Calculated properties

With PET-OMAD-S+D3(BJ) (machine-learned potential), we obtain for the (110) surface of SrScAgSeTe2 [Cmcm] (8.1 Å film) a surface energy of 0.93 J/m2.

Calculations on MgLa2(110) [P4/mmm] (5.3 Å thick film) with PET-OMat-S (machine-learned potential) yield a surface energy of 0.63 J/m2.

Calculations on Pt4Ag(100) [I4/m] (9.4 Å thick film) with PET-OMAD-S (machine-learned potential) yield a surface energy of 1.95 J/m2.

With DFT-HSE06, we obtain for TaSiC2(010) [Cm] (4.9 Å thick film) (remark: doubtful: it includes the strain energy of another functional's geometry) a surface energy of 2.00 J/m2.

Calculations on Sc3Se(001) [Cmcm] (16.9 Å thick film) with r2SCAN+D3(BJ)-ATM+SOC yield a surface energy of 1.68 J/m2.

Calculations on TaPt(001) [Pmma] (9.9 Å thick film) with EAM (force field) (remark: doubtful: the cells may differ in a second way, such as a distortion that only some of them made, so their differences needn't come from the stated change) yield a surface energy of 2.41 J/m2.

Calculations on Ta7V6(10-11) [R-3m] (12.9 Å thick film) with BEEF-vdW (remark: doubtful: it includes the strain energy of another functional's geometry) yield a surface energy of 2.73 J/m2.

Calculations on the (010) surface of CoPS [P21/c] (13.4 Å film) with DFT-HSE06 (remark: doubtful: it includes the strain energy of another functional's geometry) yield a surface energy of 1.55 J/m2.

With vdW-DF2, we obtain for Sr2Bi2O2Te3(010) [C2/m] (4.2 Å thick film) (remark: doubtful: it includes the strain energy of another functional's geometry) a surface energy of 0.38 J/m2.

Calculations on Sc7Co2Se2(010) [Imm2] (13.8 Å thick film) with optPBE-vdW (remark: doubtful: it includes the strain energy of another functional's geometry) yield a surface energy of 1.83 J/m2.

Calculations on Pt7Ag4(001) [C2/m] (6.7 Å thick film) with EAM (force field) yield a surface energy of 2.51 J/m2.

With PET-OMAD-S (machine-learned potential), we obtain for the (100) surface of Hf2Te3 [P21/m] (13.9 Å film) a surface energy of 0.68 J/m2.

Calculations on FePd3(11-20) [R-3m] (5.4 Å thick film) with DFT-HSE06 (remark: doubtful: it includes the strain energy of another functional's geometry) yield a surface energy of 1.55 J/m2.

Calculations on the (11-20) surface of BaIr2PdGa4 [R-3m] (8.5 Å film) with DFT-r2SCAN yield a surface energy of 1.09 J/m2.

With PET-OMat-S (machine-learned potential), we obtain for YbNi2Ge2(100) [I4/mmm] (4.0 Å thick film) a surface energy of 1.21 J/m2.

Calculations on Sr3SiO(100) [Pnma] (14.1 Å thick film) with BEEF-vdW (remark: doubtful: it includes the strain energy of another functional's geometry) yield a surface energy of 0.59 J/m2.

With DFT-HSE06, we obtain for NbW2Mo(010) [Immm] (6.7 Å thick film) (remark: doubtful: it includes the strain energy of another functional's geometry) a surface energy of 3.53 J/m2.

With DFT-r2SCAN, we obtain for LaPd5Al2(100) [I4/mmm] (6.2 Å thick film) a surface energy of 1.40 J/m2.

Calculations on Co3Pt3Ni2(100) [Immm] (7.3 Å thick film) with EAM (force field) yield a surface energy of 2.42 J/m2.

With DFT-PBEsol, we obtain for MgHf2Ir3(101) [P4/mmm] (9.0 Å thick film) a surface energy of 2.51 J/m2.

Calculations on CoNi2Zn(100) [I4/mmm] (5.3 Å thick film) with MACE-MPA-0 (machine-learned potential) yield a surface energy of 1.94 J/m2.

Calculations on the (001) surface of MnFeB3 [Cmcm] (10.3 Å film) with r2SCAN+rVV10 (remark: doubtful: it includes the strain energy of another functional's geometry) yield a surface energy of 2.90 J/m2.

Calculations on PdNiCu4(101) [P4/mmm] (10.2 Å thick film) with BEEF-vdW (remark: doubtful: it includes the strain energy of another functional's geometry) yield a surface energy of 1.62 J/m2.

With rigid-ion Morse (force field), we obtain for orthorhombic perovskite ScAlO3(100) (10.4 Å thick film) a surface energy of 2.20 J/m2.

Calculations on Ti6C2O(001) [P4_2/mnm] (9.2 Å thick film) with DFT-HSE06 (remark: doubtful: it includes the strain energy of another functional's geometry) yield a surface energy of 3.36 J/m2.

With DFT-HSE06, we obtain for Sc6TaO12(11-20) [R-3] (9.2 Å thick film) (remark: doubtful: it includes the strain energy of another functional's geometry) a surface energy of 0.76 J/m2.

Calculations on K2AgVS4(010) [Fddd] (9.6 Å thick film) with HISS (remark: doubtful: it includes the strain energy of another functional's geometry) yield a surface energy of 0.24 J/m2.

Calculations on the (110) surface of Ca2Nb2O7 [C2/m] (10.9 Å film) with r2SCAN+rVV10 yield a surface energy of 0.91 J/m2.

With DFT-HSE06, we obtain for ordered In0.5Al0.5S(110) [C2/m] (5.1 Å thick film) (remark: doubtful: it includes the strain energy of another functional's geometry) a surface energy of 0.15 J/m2.

Calculations on the (0001) surface of Sr3MnN3 [P63/m] (5.2 Å film) with vdW-DF (remark: doubtful: it includes the strain energy of another functional's geometry) yield a surface energy of 0.75 J/m2.

Calculations on Ta2W3Si10(100) [C2/m] (12.5 Å thick film) with DFT-r2SCAN yield a surface energy of 2.34 J/m2.

With BEEF-vdW, we obtain for clinopyroxene NaScGe2O6(001) (8.0 Å thick film) (remark: doubtful: it includes the strain energy of another functional's geometry) a surface energy of 1.11 J/m2.